Calculated properties

Within harmonic transition-state theory on r2SCAN+rVV10//rev-vdW-DF2, the elementary step SiH4* + Cl* → SiH3* + HCl* on Ni/Si-terminated NiSi(111) (remark: the same calculation in rev-vdW-DF2 missed its lab check on barriers; DFT didn't follow the whole path) is found to have a log10 of the forward rate constant in s⁻¹ (200 °C, per site at unit coverages) of -2.0, a log10 of the forward rate constant in s⁻¹ (300 °C, per site at unit coverages) of 0.3, a log10 of the forward rate constant in s⁻¹ (400 °C, per site at unit coverages) of 1.8 and a log10 of the backward rate constant in s⁻¹ (300 °C, per site at unit coverages) of 6.5.